Calculated properties

clean Rh(111), surface Rh atom (bonded to H and 9 Rh, and to Si of the adsorbate; 0.1 Å above the adsorbate-free surface's top heavy atom; one of 3 alike) beside the adsorbed product of the step SiH3* → SiH2* + H* (earlier: SiH4 dissociates at its bond to H), coverage 1.01 per nm² | RPBE ΔSCF on r²SCAN+rVV10 geometries (remark: its lab check passed, but had no case like this; two H had left the Si atom beforehand, which the equation doesn't show; the product may have lower forms) | EB(Rh 3d5/2) (EF = 0, calibrated to one experimental line): 306.98 eV | ΔBE(Rh 3d5/2) vs. the substrate peak: -0.24 eV